DFT results

[r2SCAN+rVV10] CH4 adsorbed on a free sheet of graphene, coverage 0.77 per nm², intact: shortest nonbonded distance from adsorbate C to surface C = 3.34 Å, largest change in C-H bond length on adsorption = 0.002 Å